DFT results

- orthorhombic Cu2RhSr (Pmmn): r2SCAN ε2^inter(0.5 eV) 35, ε2^inter(0.75 eV) 36, ε2^inter(1 eV) 26, ε2^inter(1.25 eV) 21, ε2^inter(1.5 eV) 17, ε2^inter(2 eV) 19
- orthorhombic SnZnHfMg (Pmmm): r2SCAN ε2^inter(3 eV) 17, ε2^inter(5 eV) 12
- tetragonal Cu3PdSr2Ge4 (P-4m2): r2SCAN ε2^inter(0.5 eV) 61, ε2^inter(0.75 eV) 43, ε2^inter(1 eV) 29, ε2^inter(1.25 eV) 27, ε2^inter(1.5 eV) 18, ε2^inter(2 eV) 9.0
- V2Co3Si (P63/mmc): r2SCAN ε2^inter(3 eV) 21, ε2^inter(5 eV) 8.6
- Mg3InSn4 (P4/mmm): r2SCAN ε2^inter(0.5 eV) 104, ε2^inter(0.75 eV) 50, ε2^inter(1 eV) 34, ε2^inter(1.25 eV) 39, ε2^inter(1.5 eV) 29, ε2^inter(2 eV) 22
- HfGaSi (Cmcm): r2SCAN ε2^inter(3 eV) 24, ε2^inter(5 eV) 13
- TaRu2Zn (P4/mmm): r2SCAN ε2^inter(3 eV) 24, ε2^inter(5 eV) 15
- hexagonal Tl6Hg2Sb (P-62m): r2SCAN ε2^inter(0.5 eV) 45, ε2^inter(0.75 eV) 47, ε2^inter(1 eV) 49, ε2^inter(1.25 eV) 44, ε2^inter(1.5 eV) 31, ε2^inter(2 eV) 33
- Ti5Si2As (I4/mcm): r2SCAN ε2^inter(3 eV) 13, ε2^inter(5 eV) 9.2
- monoclinic Hf2Sc2N3 (C2/m): r2SCAN ε2^inter(3 eV) 8.1, ε2^inter(5 eV) 4.7
- orthorhombic zirconium diantimonide (Pnnm): r2SCAN ε2^inter(0.5 eV) 42, ε2^inter(0.75 eV) 39, ε2^inter(1 eV) 37, ε2^inter(1.25 eV) 33, ε2^inter(1.5 eV) 25, ε2^inter(2 eV) 23
- monoclinic Cu3Pd2La2 (C2/m): r2SCAN ε2^inter(3 eV) 12, ε2^inter(5 eV) 6.1
- rhombohedral Cu2PtLa (R3m): r2SCAN ε2^inter(0.5 eV) 85, ε2^inter(0.75 eV) 61, ε2^inter(1 eV) 32, ε2^inter(1.25 eV) 22, ε2^inter(1.5 eV) 21, ε2^inter(2 eV) 18
- cubic double perovskite OsCaBa2O6: r2SCAN ε2^inter(3 eV) 3.5, ε2^inter(5 eV) 0.72
- orthorhombic GaCu3Sr (Imma): r2SCAN ε2^inter(0.5 eV) 107, ε2^inter(0.75 eV) 77, ε2^inter(1 eV) 42, ε2^inter(1.25 eV) 29, ε2^inter(1.5 eV) 22, ε2^inter(2 eV) 9.6
- BaSrIn (I4mm): r2SCAN ε2^inter(0.5 eV) 39, ε2^inter(0.75 eV) 42, ε2^inter(1 eV) 25, ε2^inter(1.25 eV) 21, ε2^inter(1.5 eV) 14, ε2^inter(2 eV) 8.0
- tetragonal AuPd2Sr5 (I4/mcm): r2SCAN ε2^inter(3 eV) 4.8, ε2^inter(5 eV) 3.8
- orthorhombic CuCoZr (Cmcm): r2SCAN ε2^inter(3 eV) 13, ε2^inter(5 eV) 11
- ZrAuGaSn (Pmmm): r2SCAN ε2^inter(0.5 eV) 58, ε2^inter(0.75 eV) 31, ε2^inter(1 eV) 24, ε2^inter(1.25 eV) 23, ε2^inter(1.5 eV) 22, ε2^inter(2 eV) 23
- tetragonal IrRh2Hf (P4/mmm): r2SCAN ε2^inter(0.5 eV) 31, ε2^inter(0.75 eV) 38, ε2^inter(1 eV) 44, ε2^inter(1.25 eV) 46, ε2^inter(1.5 eV) 34, ε2^inter(2 eV) 22
- cubic CuCo4Hf (F-43m): r2SCAN ε2^inter(3 eV) 16, ε2^inter(5 eV) 9.3
- rhombohedral Zr4C2Te (R-3m): r2SCAN ε2^inter(0.5 eV) 16, ε2^inter(0.75 eV) 39, ε2^inter(1 eV) 39, ε2^inter(1.25 eV) 34, ε2^inter(1.5 eV) 23, ε2^inter(2 eV) 12
- Sc2ZrZnC (P4/mmm): r2SCAN ε2^inter(3 eV) 12, ε2^inter(5 eV) 9.4
- Sc3Cu2Al7 (R-3m): r2SCAN ε2^inter(3 eV) 17, ε2^inter(5 eV) 9.6
- tetragonal Cr2VGe (P42/mmc): r2SCAN ε2^inter(0.5 eV) 50, ε2^inter(0.75 eV) 46, ε2^inter(1 eV) 42, ε2^inter(1.25 eV) 38, ε2^inter(1.5 eV) 37, ε2^inter(2 eV) 26
- SrNiSnAs (Cmcm): r2SCAN ε2^inter(3 eV) 9.6, ε2^inter(5 eV) 7.2
- orthorhombic Pd3La2Ge3 (Pmmn): r2SCAN ε2^inter(0.5 eV) 66, ε2^inter(0.75 eV) 34, ε2^inter(1 eV) 25, ε2^inter(1.25 eV) 17, ε2^inter(1.5 eV) 13, ε2^inter(2 eV) 10
- ZrPdCuSi2 (I-4m2): r2SCAN ε2^inter(3 eV) 13, ε2^inter(5 eV) 10
- CeCo4B4-type Rh4HoB4: r2SCAN ε2^inter(0.5 eV) 51, ε2^inter(0.75 eV) 40, ε2^inter(1 eV) 24, ε2^inter(1.25 eV) 27, ε2^inter(1.5 eV) 27, ε2^inter(2 eV) 19
- orthorhombic AlGaCaSr (Amm2): r2SCAN ε2^inter(3 eV) 7.2, ε2^inter(5 eV) 5.2
- hexagonal AlCoTa (P-62m): r2SCAN ε2^inter(3 eV) 24, ε2^inter(5 eV) 9.4
- hexagonal Ga2InNi3 (P6/mmm): r2SCAN ε2^inter(3 eV) 8.6, ε2^inter(5 eV) 9.9